Simulation summary

r2SCAN+rVV10, from the elastic constants gives B3AsO6 (P212121) a longitudinal sound speed of a polycrystal of 3.83 km/s, a shear sound speed of a polycrystal of 2.50 km/s and a Debye temperature from the elastic constants of 333 K.
r2SCAN+U, from the elastic constants predicts that AuGe7V16O48 (P1) has a longitudinal sound speed of a polycrystal of 7.49 km/s, a shear sound speed of a polycrystal of 3.96 km/s and a Debye temperature from the elastic constants of 591 K.
r2SCAN, from the elastic constants gives Ca4HfTi3O12 (P21/c) a longitudinal sound speed of a polycrystal of 8.23 km/s, a shear sound speed of a polycrystal of 4.73 km/s and a Debye temperature from the elastic constants of 691 K.
r2SCAN+rVV10, from the elastic constants gives Ba3SiO (Pnma) a longitudinal sound speed of a polycrystal of 3.84 km/s, a shear sound speed of a polycrystal of 2.15 km/s and a Debye temperature from the elastic constants of 229 K.
r2SCAN, from the elastic constants predicts that Li3Hf9N11 (P2/m) has a longitudinal sound speed of a polycrystal of 6.15 km/s, a shear sound speed of a polycrystal of 3.78 km/s and a Debye temperature from the elastic constants of 555 K.
rev-vdW-DF2, from the elastic constants predicts that arsenic pentafluoride (P63/mmc) has a longitudinal sound speed of a polycrystal of 2.22 km/s, a shear sound speed of a polycrystal of 1.19 km/s and a Debye temperature from the elastic constants of 154 K.